Simulation summary

CH3NH2(ads) → CH3NH(ads) + H(ads) on the Ru(0001) surface by rev-vdW-DF2 (remark: not checked against measurements) -> ΔE_rxn (species adsorbed separately) -0.19 eV
GaN (wurtzite), B content 2.08% of cation sites, stress-free, one quasi-random Ga47BN48 cell, single domain by HSE06 hybrid DFT (remark: not checked against measurements) -> piezoelectric coefficient e33 0.75 C/m2, piezoelectric coefficient e31 -0.41 C/m2, piezoelectric coefficient e15 -0.28 C/m2, clamped-film piezoelectric coefficient e31,f -0.59 C/m2
Au (Fm-3m), free-standing 1.24 nm thick (100) film, 6 atomic layers by RPBE on rescaled r2SCAN geometries (remark: not checked against measurements) -> E − E_bulk per atom at 0 K 0.120 eV per atom, effective surface energy γ_eff at 0 K (excess energy per nominal area) 0.65 J/m2
reaction Ru(PF3)3(g) + e⁻ → Ru(PF3)2⁻(g) + PF3(g) by ωB97M-V//ωB97X-D3(BJ) (remark: not checked against measurements; a ground state's spin is unsure) -> thermochemical threshold at 0 K -0.36 eV
rhombohedral Sb2Te3 (R-3m), interstitial As, with the pure elements as reservoirs by HSE06 hybrid DFT (remark: an unsure finite-size correction; a lower state may be missing; not checked against measurements) -> defect formation energy E^f for a mid-gap Fermi level 1.68 eV, energetically most favorable charge state, Fermi level halfway between VBM and CBM -1 e, formation energy at the VBM for charge state -1 1.89 eV
normal-density amorphous SiO2 generated by bond switching, reaction Si-O + H2O → Si-OH + H-O of one molecule with one Si-O bond, at one 1.6 Å bond picked as typical, with the attacked Si bonded to 4 O, and the leaving O to 2 Si at an angle of 156° to the bond by PBE0-D3(BJ) on r2SCAN+rVV10 geometries (remark: barely checked against measurements; the glass is a bond-switching model; probably about 0.2 eV too low, to judge by coupled cluster on molecules) -> energy of the transition state with respect to the separated reactants (free molecule and glass) 1.68 eV, barrier height from the molecule's lowest-energy configuration adjacent to the bond 2.12 eV
cubic Ta (Im-3m), Ca substitutional by r2SCAN + defect scattering theory -> residual resistivity per atomic percent in the dilute limit 6.02 μΩ cm per at.%
a-InGaZnO (In:Ga:Zn = 2:1:1), O atom (bonded to 2 In and 1 Ga; 3.49 Å from the defect) at an O vacancy holding one H (charge -1; as H on metal; the missing O was bonded to 2 In and 2 Zn; nearest metals Zn at 1.5 Å, Zn at 2.1 Å, In at 2.5 Å, In at 2.5 Å and In at 2.9 Å) by r2SCAN meta-GGA (remark: not checked against measurements; a learned potential made the glass; it may ionize in a larger cell; metals trap two of the electrons, and in HSE06 such forms are almost never as stable as charge +1; includes a lasting rearrangement of the glass; without the cell's charged background, about 0.2 eV higher per unit of positive charge; with the core hole its sign may differ) -> O 1s binding energy shift in the initial-state approximation, relative to the O mean in the pristine film -0.25 eV, initial-state oxygen 1s core-electron binding energy minus that of the same atom without the defect 0.02 eV
one Ir atom on freestanding single-layer graphene hosting a DV(555-777) defect, at the transition state for passing through by r2SCAN+rVV10 -> vertical distance from the sheet midplane 0.10 Å, Q_B(Ir) 0.72 e, shortest Ir-C distance 1.87 Å, structural deformation energy of the sheet 8.71 eV
gas-phase dissociative electron attachment e⁻ + Ru(acac)(cod) → Ru(acac)⁻ + cod, acac: acetylacetonato, cod: 1,5-cyclooctadiene by r2SCAN-D4//ωB97X-D3(BJ) (remark: not checked against measurements) -> thermochemical threshold at 0 K 3.39 eV
an O vacancy near the interface of amorphous HfO2 on monolayer WS2, 4.2 Å into the amorphous HfO2 from interface 1, at a site bonded to 3 Hf, Fermi level at the VBM of monolayer WS2, against O2 molecules by HSE06+D3(BJ) (remark: one site in one model; a lower structure may be missing; not checked against measurements) -> formation energy, charge state +2 1.64 eV
interstitial Cu in amorphous Al3O3N, charge +1, mean over cells by r2SCAN meta-GGA (remark: not checked against measurements; a learned potential made the glass) -> activation barrier for moving 10 Å from the ground-state site 2.51 eV
one Na atom on suspended single-layer 1H-WSe2 with a vacancy cluster of one W plus three nearest-neighbour Se atoms, cut from the top face by HSE06+rVV10 on r2SCAN+rVV10 geometries (remark: the same calculation in r2SCAN+rVV10 missed its lab check) -> maximum binding energy over all sites, relative to the free atom (positive = bound) 2.31 eV, saddle-point energy for passing through, measured from the free-atom limit -1.18 eV, most favorable site energy, adatom on the perfect sheet as reference -1.58 eV, saddle-point energy for permeation through the sheet, relative to an adatom on the pristine sheet -0.44 eV
gas-phase reaction [CuI]2 → 2 CuI by a collision-limit estimate on r2SCAN-D4//PBE0-D3(BJ) (remark: not checked against measurements) -> upper bound on log10(k∞/s⁻¹) at 200 °C -10.3, upper bound on log10(k∞/s⁻¹) at 300 °C -5.6, upper bound on log10(k∞/s⁻¹) at 400 °C -2.2
tetragonal Al2Cu (I4/mcm), Ti_Al-C_i pair, θ phase structure, 96-site supercell, 1.94 Å apart, sharing 1 host neighbour, C beside 3 Al by r2SCAN meta-GGA -> change in relaxation volume upon pair formation 1.4 Å3, max. displacement of a matrix atom 0.23 Å, net Bader charge of titanium 1.39 e, minimum Ti-Cu distance 2.61 Å, off-centre shift of titanium relative to its lattice site 0.06 Å, net Bader charge of carbon -2.41 e
hydroxylated monoclinic ZrO2(-111), with 4.5 bridging OH per nm², HfCl4 adsorbed on a full inhibitor layer of ethanol (bound by EtOH + OH* → C2H5O* + H2O; 4.5 per nm²), 1.33 nm² cell, gas at 10 Pa by transition-state theory on r2SCAN+rVV10 (remark: not checked against measurements; with estimated vibrations) -> log10 θ_mol,eq (fractional, non-reactive) at 250 °C -9.2
Si–N bond-breaking reaction between NH2O⁻ and a cluster mimicking silicon nitride (SiF3-NHSiH3) under aqueous conditions, 3 further explicit waters, etchant at 1 mol/L, an alternative to the lowest path found, associative path by PBE0-D3(BJ)/SMD//B3LYP-D4 (remark: this method missed its lab check; rough, as a constrained structure stands in for a saddle; ωB97M-V's Si-N barriers are far below those from measured etch rates) -> Gibbs free energy barrier at 25 °C (largest rise from the reactants or any preceding minimum) 43.5 kJ mol⁻¹
tetragonal (P42/nmc) Hf0.5Zr0.5O2 with La on 6.25% of the cation sites and compensating vacancies on 1.56% of the O sites, clamped to the polar phase's (111) plane at -2% biaxial strain, in its own lowest orientation, one quasi-random Hf15Zr15La2O63 cell by r2SCAN+rVV10 (remark: the tetragonal cell is distorted, and is tetragonal only on average) -> effective coordination of La atoms 7.4, d_mean(La), bond length 2.434 Å, effective coordination of Hf atoms 6.5, d_mean(Hf), bond length 2.127 Å, effective coordination of Zr atoms 6.4, d_mean(Zr), bond length 2.134 Å
antipolar orthorhombic (Pbca) HfO2, clamped to the polar phase's (111) plane at +1% biaxial strain, in its own lowest orientation by DFT (PBEsol) (remark: not checked against measurements) -> shortest edge length of the pseudo-cubic unit cell 5.022 Å, b_pc (a_pc ≤ b_pc ≤ c_pc) 5.063 Å, max(a_pc, b_pc, c_pc) 5.243 Å
orthorhombic Rh2Si (Pnma), Rh-on-Si antisite by LAK + defect scattering theory (remark: not checked against measurements) -> Δρ_0,avg/c in the dilute limit 60.0 μΩ cm per at.%
a-InGaZnO (In:Ga:Zn = 4:2:3), O atom (bonded to 1 In and 2 Ga; 2.59 Å from the defect) at interstitial H (charge +1; as a hydroxyl; nearest metals Ga at 2.4 Å, In at 2.7 Å, Ga at 2.8 Å, In at 2.8 Å and In at 2.8 Å) by LAK on r2SCAN geometries (remark: such values missed their lab check; a learned potential made the glass) -> ¹⁷O C_Q 5.65 MHz
Si–C bond cleavage by HF in the low-k organosilicate cluster model SiF3-CH3 in aqueous solution, no further explicit waters, etchant at 1 mol/L, direct path with no adduct by ωB97M-V/SMD//B3LYP-D4 (remark: this method missed its lab check) -> Gibbs free energy barrier at 25 °C (largest rise from the reactants or any preceding minimum) 168.4 kJ mol⁻¹, log10 k (Eyring, per bond, k in s⁻¹, 25 °C, 1 M etchant) -16.7, Eyring log(k_2/M⁻¹ s⁻¹) per bond at 25 °C and infinite dilution -16.7
amorphous In-Ga oxide (In:Ga = 3:1), In atom (bonded to 6 O; 3.19 Å from the defect) at an O vacancy holding one H (charge -1; as H on metal; the missing O was bonded to 1 In and 2 Ga; nearest metals Ga at 1.7 Å, Ga at 1.9 Å, In at 2.0 Å, In at 3.2 Å and Ga at 3.2 Å) by r2SCAN meta-GGA (remark: not checked against measurements; a learned potential made the glass; it may ionize in a larger cell; metals trap two of the electrons, and in HSE06 such forms are almost never as stable as charge +1; without the cell's charged background, about 0.2 eV higher per unit of positive charge; with the core hole its sign may differ) -> In 1s binding energy shift in the initial-state approximation, relative to the In mean in the pristine film 0.27 eV, initial-state indium 1s core-electron binding energy minus that of the same atom without the defect 0.01 eV
gas-phase dissociative electron attachment e⁻ + SnH2Me2 → SnHMe2⁻ + H by B2GP-PLYP-D3(BJ)//ωB97X-D3(BJ) (remark: not checked against measurements) -> thermochemical threshold at 0 K 1.57 eV